Simulation summary

Formula	Symmetry	Case	Method	Remark	Result
ordered Hf$_{0.5}$Zr$_{0.5}$O$_2$	Cmmm, No. 65	$\mathrm{Ag_{Hf}}$	HSE06	-	minimum Ag–O interatomic distance in charge state -2 2.15 Å; Ag dopant offset from the lattice site at q = -2 0.00 Å; minimum Ag–O interatomic distance in charge state -3 2.24 Å; Ag dopant offset from the lattice site at q = -3 0.03 Å
ceria (CeO2)	Fm-3m	interstitial Ag	r²SCAN	this charge state isn't settled	minimum Ag–O interatomic distance in charge state 0 2.40 Å